Computed values

Rb$_2$SrF$_2$I$_2$ (I4/mmm), with the lattice vectors of Rb$_2$CaF$_2$I$_2$
functional: DFT-PBEsol
mean nearest-neighbor separation: 2.838 Å
average Sr-site bond length (4 nearest neighbors): 2.345 Å

Bi2TeI (R-3m), -2.4% biaxial strain in the (0001) plane, other dimensions held
functional: r2SCAN+D3(BJ)
mean nearest-neighbor separation: 3.073 Å
shortest center-to-vertex distance in the I coordination polyhedron: 3.253 Å
distance from I to its farthest first-shell neighbor: 3.253 Å

NbAu$_2$ (P6/mmm), +3% biaxial strain parallel to (0001), zero out-of-plane strain
functional: DFT-r2SCAN
mean nearest-neighbor separation: 2.748 Å
shortest center-to-vertex distance in the Nb coordination polyhedron: 2.748 Å
distance from Nb to its farthest first-shell neighbor: 3.094 Å

Ti$_3$Zr$_2$SSe$_9$ (P3m1), with the lattice vectors of Hf$_3$Zr$_2$SSe$_9$
functional: r2SCAN+D3(BJ)
mean nearest-neighbor separation: 2.620 Å
average Ti-site bond length (6 nearest neighbors): 2.584 Å

GdCr$_2$Ge$_2$ (I4/mmm), with the lattice vectors of NpCr$_2$Ge$_2$
functional: DFT-PBEsol
mean nearest-neighbor separation: 2.556 Å
average Gd-site bond length (16 nearest neighbors): 3.185 Å

W$_4$MoN$_5$ (P$\bar{6}$m2), -1.5% biaxial strain parallel to (11$\bar{2}$0), zero out-of-plane strain
functional: DFT-r2SCAN
mean nearest-neighbor separation: 2.154 Å
shortest center-to-vertex distance in the N coordination polyhedron: 2.129 Å
distance from N to its farthest first-shell neighbor: 2.204 Å

calcite-type NiCO$_3$, uniaxial strain ∥ [1$\bar{1}$00]: +2%, transverse dimensions constant
functional: DFT-r2SCAN
remark: not the ground state
mean nearest-neighbor separation: 1.447 Å
shortest center-to-vertex distance in the Ni coordination polyhedron: 2.069 Å
distance from Ni to its farthest first-shell neighbor: 2.101 Å

MgMnRh$_2$ (Fm$\bar{3}$m), with the lattice vectors of MgTaRh$_2$
functional: DFT-r2SCAN
mean nearest-neighbor separation: 2.707 Å
average Mn-site bond length (8 nearest neighbors): 2.707 Å

Fe$_2$Pd$_2$Ni$_3$ (C2/m), +1.6% biaxial strain parallel to (001), zero out-of-plane strain
functional: DFT-PBEsol
mean nearest-neighbor separation: 2.525 Å
shortest center-to-vertex distance in the Fe coordination polyhedron: 2.507 Å
distance from Fe to its farthest first-shell neighbor: 2.712 Å

Ca3AsBrCl2 (P4/mmm), on the lattice of Ca3PBrCl2
functional: DFT-HSE06
mean nearest-neighbor separation: 2.848 Å
average As-site bond length (6 nearest neighbors): 2.883 Å

CrOBrCl$_3$ (P1), with the lattice vectors of MoOBrCl$_3$
functional: r2SCAN+rVV10
mean nearest-neighbor separation: 2.043 Å
average distance from the Cr site to its first coordination shell: 1.580 Å

MoTe$_2$, sheet, ε$_{biax}$ = +1.6% in plane
functional: DFT-r2SCAN
mean nearest-neighbor separation: 2.747 Å
geometric thickness (center to center of the outermost atoms): 4.062 Å
shortest center-to-vertex distance in the Te coordination polyhedron: 2.701 Å
distance from Te to its farthest first-shell neighbor: 2.863 Å

Mg2ScIn3 (Cmmm), on the lattice of Mg2YIn3
functional: DFT-PBEsol
mean nearest-neighbor separation: 3.159 Å
average Sc-site bond length (12 nearest neighbors): 3.192 Å

Li$_2$MgCdSb$_2$ (P$\bar{4}$m2), with the lattice vectors of Li$_2$MgCdBi$_2$
functional: DFT-PBEsol
mean nearest-neighbor separation: 2.932 Å
average Sb-site bond length (8 nearest neighbors): 2.934 Å

NdPt2SiGe (I4mm), +2.4% shear strain between [001] and [100]
functional: DFT-PBEsol
mean nearest-neighbor separation: 2.571 Å
shortest center-to-vertex distance in the Si coordination polyhedron: 2.421 Å
distance from Si to its farthest first-shell neighbor: 2.431 Å

Pb$_3$SnTe$_4$ (C2/m), +1% biaxial strain parallel to (001), zero out-of-plane strain
functional: DFT-r2SCAN
mean nearest-neighbor separation: 3.236 Å
shortest center-to-vertex distance in the Te coordination polyhedron: 3.213 Å
distance from Te to its farthest first-shell neighbor: 3.304 Å

Y2SiCrO8 (I-4), cell parameters taken from Y2SiMoO8
functional: DFT-HSE06
mean nearest-neighbor separation: 1.770 Å
average Cr-site bond length (4 nearest neighbors): 1.638 Å

TaCuSi (P63/mmc), on the lattice of HfCuSi
functional: DFT-r2SCAN
mean nearest-neighbor separation: 2.477 Å
average Ta-site bond length (12 nearest neighbors): 2.839 Å

ε-FeSi, uniaxial strain ∥ [110]: +3%, transverse dimensions constant
functional: DFT-HSE06
mean nearest-neighbor separation: 2.258 Å
shortest center-to-vertex distance in the Fe coordination polyhedron: 2.242 Å
distance from Fe to its farthest first-shell neighbor: 2.748 Å

MnPd2Sb (Fm-3m), on the lattice of MnNi2Sb
functional: DFT-PBEsol
mean nearest-neighbor separation: 2.585 Å
average Pd-site bond length (8 nearest neighbors): 2.585 Å

Sc2Ge2O7 (C2/c), on the lattice of Al2Ge2O7
functional: DFT-r2SCAN
mean nearest-neighbor separation: 1.766 Å
average Sc-site bond length (5 nearest neighbors): 2.009 Å

Hf6TiMnPd4 (I4mm), +3% shear strain between [110] and [001]
functional: DFT-PBEsol
remark: not the ground state
mean nearest-neighbor separation: 2.737 Å
shortest center-to-vertex distance in the Ti coordination polyhedron: 2.630 Å
distance from Ti to its farthest first-shell neighbor: 3.386 Å

TaNiSi$_2$ (Cmcm), with the lattice vectors of ZrNiSi$_2$
functional: DFT-r2SCAN
mean nearest-neighbor separation: 2.320 Å
average Ta-site bond length (14 nearest neighbors): 2.974 Å

HfRh (P4/mmm), with the lattice vectors of TiRh
functional: DFT-r2SCAN
mean nearest-neighbor separation: 2.688 Å
average Hf-site bond length (12 nearest neighbors): 2.771 Å

TiZr$_3$Rh$_4$ (Pmmm), with the lattice vectors of TiZr$_3$Co$_4$
functional: DFT-r2SCAN
mean nearest-neighbor separation: 2.615 Å
average distance from the Rh site to its first coordination shell: 2.803 Å

KAlO$_2$ (Pbca), +1.6% biaxial strain parallel to (001), zero out-of-plane strain
functional: DFT-r2SCAN
mean nearest-neighbor separation: 2.018 Å
shortest center-to-vertex distance in the O coordination polyhedron: 1.762 Å
distance from O to its farthest first-shell neighbor: 1.771 Å

Sc2Zn (I4/mmm), on the lattice of Sc2Ag
functional: DFT-r2SCAN
mean nearest-neighbor separation: 2.915 Å
average Zn-site bond length (12 nearest neighbors): 3.050 Å

Sr$_3$HfTiMnO$_9$ (P3m1), with the lattice vectors of Ba$_3$HfTiMnO$_9$
functional: DFT-r2SCAN
mean nearest-neighbor separation: 2.125 Å
average Sr-site bond length (12 nearest neighbors): 2.840 Å

AuAlGeSe$_4$ (I$\bar{4}$), with the lattice vectors of AuAlSiSe$_4$
functional: DFT-HSE06
mean nearest-neighbor separation: 2.408 Å
average Ge-site bond length (4 nearest neighbors): 2.371 Å

InF$_3$ (R$\bar{3}$c), (0001) plane strained biaxially by -2%
functional: DFT-r2SCAN
mean nearest-neighbor separation: 2.082 Å
shortest center-to-vertex distance in the F coordination polyhedron: 2.082 Å
distance from F to its farthest first-shell neighbor: 2.082 Å
out-of-plane strain ε$_⊥$ for the (0001) orientation: 1.419 %

W$_2$CrMn (Fm$\bar{3}$m), with the lattice vectors of Nb$_2$CrMn
functional: DFT-r2SCAN
mean nearest-neighbor separation: 2.656 Å
average W-site bond length (8 nearest neighbors): 2.656 Å

TlCrIO$_6$ (C2), 120° spiral spin structure
functional: DFT-PBEsol
mean nearest-neighbor separation: 1.975 Å